DFT results

[LAK on r²SCAN geometries] amorphous InGaZnO₄ generated with a cooling rate of 3 K/ps, Zn atom (bonded to 4 O; 3.44 Å from the defect) at an O vacancy (charge +2; the missing O was bonded to 1 In, 2 Ga and 1 Zn; nearest metals In at 2.2 Å, Zn at 2.4 Å, Ga at 2.5 Å, Ga at 2.8 Å and In at 3.1 Å) (remark: such values missed their lab check; a learned potential made the glass; the sign means little, as η is near 1): nuclear quadrupole coupling constant C_Q of ⁶⁷Zn = 32.0 MHz
[transition-state theory on r²SCAN+rVV10] a-SiO₂ with a surface OH coverage of 4.1 per nm², reaction [C4H9O3P]H* + Hf(NMe2)4 → [C4H9O3P]Hf(NMe2)3* + HNMe2 (Hf(NMe2)4 = tetrakis(dimethylamido)hafnium) at a full inhibitor layer of butylphosphonic acid (bound by BuPO3H2 + OH* → PC4H10O3* + H2O; 3.4 per nm²), 1.45 nm² supercell, gas pressure 10 Pa (remark: not checked against measurements; a chelated product may be lower; from a constrained structure, not a true saddle; one patch of a glass that a learned potential made; the slab has a lower form; the top may be a constrained point on the way into the layer; with estimated vibrations): log k_b (base 10, backward reaction, s⁻¹) at 250 °C = -6.5